Computed values

clean GaAs(110) slab, surface As atom (bonded to 3 Ga and As; 0.2 Å below the adsorbate-free surface's top heavy atom) beside reacted SF6 (split into F3S (with no bond to the surface) and 3 × F (on Ga)), adsorbate coverage of 0.74 per nm²; r²SCAN ΔSCF on r²SCAN+rVV10 geometries (remark: its lab check passed, but had no case like this; its calibration, in a metal, may not carry over; other products may be lower); As 3d5/2 core ionization energy (relative to the vacuum level of the surface with no adsorbate, calibrated using one experimental peak): 45.97 eV
bare In0.5Ga0.5As(110), surface As atom (bonded to 2 Ga and In, and to Cl of the adsorbate; 0.6 Å below the adsorbate-free surface's top heavy atom) beside reacted Cl2 (split into Cl (on In) and Cl (on As)), coverage 0.69 per nm²; r²SCAN ΔSCF on r²SCAN+rVV10 geometries (remark: its lab check passed, but had no case like this; the alloy is an ordered stand-in; its calibration, in a metal, may not carry over; other products may be lower); As 3d5/2 core ionization energy (relative to the vacuum level of the surface with no adsorbate, calibrated using one experimental peak): 46.69 eV
a-HfO2 with F coverage of 6.7 nm⁻², As atom (bonded to 3 H, and to Hf of the surface) of intact adsorbed AsH3, adsorbate coverage of 0.84 per nm²; r²SCAN ΔSCF on r²SCAN+rVV10 geometries (remark: its lab check passed, but had no case like this; one small patch, and a learned potential made the glass; the surface is metastable, as it has a lower form; its calibration, in a metal, may not carry over; a bond of the surface opens); As 3d5/2 core ionization energy (relative to the vacuum level of the surface with no adsorbate, calibrated using one experimental peak): 49.05 eV